Simulation summary

4H-silicon carbide, pair made of a H interstitial and a Ga-for-Si substitution, 4H polytype, charge -1, spin 1/2, on the quasi-cubic site of Si, about Cs symmetry, nucleus: C with 3 Si at 1.85 to 1.87 Å, 1 Ga at 2.01 Å and 1 H at 2.07 Å, 2.07 Å from the atom with the most spin, mean of 2 alike / PBEsol on HSE06 geometries (remark: this charge is never the stable one) / isotropic ¹³C hyperfine coupling a: 24.5 MHz / axial ¹³C hyperfine coupling b (A∥ = a + 2b): 4.61 MHz / net spin on the atom (in its Voronoi cell): 0.045 electrons
a-In–Ga–Zn–O with cation ratio In:Ga:Zn = 2:1:3, O atom (bonded to 1 In, 1 Ga and 2 Zn; 3.02 Å from the defect) at an O vacancy (charge +2; the missing O was bonded to 2 In and 1 Zn; nearest metals In at 2.3 Å, In at 2.5 Å, Zn at 2.8 Å, Ga at 2.9 Å and Ga at 3.0 Å) / r²SCAN (remark: such values missed their lab check; a learned potential made the glass) / quadrupole coupling C_Q of ¹⁷O: 1.68 MHz / field-gradient asymmetry η: 0.77
the gas-phase reaction TiPh(OMe)3 → Ti(OMe)3 + Ph / ωB97M-V//PBE0-D3(BJ) (remark: not checked against measurements) / Gibbs energy of reaction at 700 K and 1 bar: 139 kJ/mol
aminated monoclinic HfO2(001), with 3.8 bridging NH2 and 3.8 bridging OH per nm², band of the symmetric N-H stretch of NH2 bonded to two Hf (2 modes per cell) at the reacting site before the step N-H* + MoO2Cl2 → N-MoO2Cl* + HCl, 1.1 nm² cell / r²SCAN+rVV10 (remark: not checked against measurements) / infrared intensity (per cell, field normal to the surface): 2.9 km/mol
intermediate species in the vapor-phase ligand exchange of WOCl₄ with In(CH₃)₃ producing WO(CH₃)Cl₃ and In(CH₃)₂Cl, spin multiplicity 1, containing both the breaking and the forming bonds / PBE0-D3(BJ)//ωB97X-D3(BJ) (remark: not checked against measurements) / enthalpy at 298 K relative to the separated reactants: -17.6 kJ/mol
non-crystalline As₂Se₃, one Ar atom / r²SCAN on r²SCAN+rVV10 geometries (remark: not checked against measurements; a learned potential made the glass; in some cells one of the path's saddles is unconfirmed, so the barrier may be too low, or a lower path may be missing, or the top is approximate, as no saddle converged) / barrier to permeation (highest point of the easiest path through the glass, relative to the free gas, median over 5 cells): 1.22 eV / barrier to diffusion (highest point of the easiest path through the glass, relative to the lowest site, median over 5 cells): 1.07 eV
a-In–Ga–Zn–O with cation ratio In:Ga:Zn = 1:3:2, Ga atom (bonded to 4 O at 1.84 to 1.91 Å), quenched sample no. 8, free of defects / LAK on r²SCAN geometries (remark: such values missed their lab check; a learned potential made the glass) / quadrupole coupling C_Q of ⁷¹Ga: 18.2 MHz
interstitial F atom at the NiAl(110) / N-terminated wz-AlN(0001̄) coincidence heterointerface, interfacial solute density of one atom per 0.93 nm², 8:11 surface cells in coincidence at 12.4°, AlN side strained by 3.7% and -2.7% / r²SCAN (remark: not checked against measurements; an idealized interface, with no sites tried inside the AlN; a lower, rearranged form on a fracture surface isn't counted; the conductor would break within itself first) / free-surface segregation energy from an interstitial site in bulk NiAl (negative if bound) (solute on the NiAl fracture surface): -5.16 eV